DFT results

thermal atomic layer deposition of ruthenium on Ru(10-15) from ruthenium acetylacetonate (Ru(acac)3) and HCOOH, doses: 10 Pa for 2 s then 100 Pa for 10 s, with 5 s purges, acac: acetylacetonate by a mean-field microkinetic model on r2SCAN+rVV10//rev-vdW-DF2 (worse than guessing on published processes) (remark: this model missed its lab check; every site acts as a step edge in the model; the precursor already loosens a ligand as it lands; the model has no sink for the precursor's carbon, so any that stays limits growth; self-limited growth) → net number of Ru atoms deposited per unit area per cycle at 300 °C 1.3 atoms/nm², net number of Ru atoms deposited per unit area per cycle at 400 °C 2.0 atoms/nm²
aqueous conversion of [Zn(C2H2N3)(H2O)5]⁺ (octahedral, singlet, ligand bound by 1 ring N) to [Zn(C2H2N3)(H2O)4]⁺ (trigonal bipyramidal, singlet, ligand bound by 1 ring N), balanced by liquid water; ligand, in any protonation state: 1,2,4-triazole by ωB97M-V/SMD//B3LYP-D4 with 12 explicit outer waters and a learned potential's vibrations (remark: not checked against measurements; unsure by about 10 kJ/mol) → Gibbs energy change under standard-state conditions at 25 °C 5.0 kJ/mol
one Ir atom on free-standing graphene with a Stone-Wales defect by RPBE on r2SCAN+rVV10 geometries (remark: not checked against measurements; the atom heals the defect; the highest hop lies on one face, not in the crossing) → trans-sheet penetration energy barrier measured from the as-landed position 2.06 eV
gas-phase dissociative ionization e⁻ + PH2Me → PH2⁺ + CH3 + 2 e⁻ by CCSD(T)//ωB97X-D3(BJ) (remark: not checked against measurements) → thermochemical threshold at 0 K 12.77 eV
Ga1 N1, Ni at the Ga position by r2SCAN meta-GGA (remark: this charge state isn't settled) → nearest-neighbour distance dNN of Ni (neighbour: N), charge +1 1.90 Å, Δr(Ni) from the lattice site, q = +1 0.01 Å
breaking of the Si-N bond by NH2O⁻(aq) in SiN_x modeled as the cluster Si(NHSiH3)2F-NHSiH3, 3 additional explicit water molecules, 1 M etchant, associative mechanism by LC-ωPBE-D3(BJ)/SMD//B3LYP-D4 (remark: this method missed its lab check; in ωB97M-V/SMD it lies below a neighboring minimum, so is no barrier from that side) → TS2 free energy referenced to the free reactants (H-transfer step, T = 25 °C) 25.5 kJ/mol
dissociation of adsorbed SiI3OCH(CH3)2 into adsorbed CH3CH(CH3)O and SiI3 on the Si-terminated C54 TiSi2(111) surface by harmonic transition-state theory on RPBE//rev-vdW-DF2 (remark: only an estimate, as no saddle converged) → 300 °C reverse rate constant per site at unit coverages, log10(k/s⁻¹) -0.6, log10 of the reactive sticking probability at 300 °C -19.3
an O vacancy with added F near the interface of amorphous HfO2 on amorphous InGa3Zn2O8, 0.7 Å into the amorphous InGa3Zn2O8 from interface 2 by r2SCAN meta-GGA (remark: one site in one model; shallow levels aren't counted) → charge state stable throughout the band gap of amorphous InGa3Zn2O8 1 e